First-principles data

CH on the (0001) surface of ruthenium precovered with 3.9 CN species per nm², periodic surface cell of 1.02 square nanometres; rev-vdW-DF2; shortest bond from adsorbate C to surface Ru: 1.97 Å; C-H bond length within the adsorbate: 1.10 Å